DFT results

According to r2SCAN+rVV10, the band of the Si-H stretch of SiH bonded to three Si (one mode per cell) at the reacting site after the step Si2H6(g) → Si2H5* + H* (at the two atoms of one dimer (bare Si and bare Si)) on pristine Si(001)(2×1) (2.4 nm² per periodic cell) (remark: the product may have lower forms) has a harmonic vibrational frequency of 2152 cm-1, a 0→1 transition wavenumber (Morse oscillator estimate) of 2071 cm-1 and a vibrational wavenumber in the harmonic approximation with hydrogen exchanged for deuterium of 1548 cm-1.